First-principles data

compound & system & method & remark & pre-modification mean ICOHP of the Si-Si back bonds that survive, at surface Si that becomes bonded to 1 added I [eV] & avg. ICOHP (Si–Si back bonds, intact), after modification, surface Si bound to 1 added I [eV] \\
\hline
H-capped Si(100)-(2×1) dimer surface, one H per dimer atom, after I substitution of 3.4 H per square nanometre & 1.18 nm² cell & r2SCAN+rVV10 & from a provisional projection & -5.35 & -5.31 \\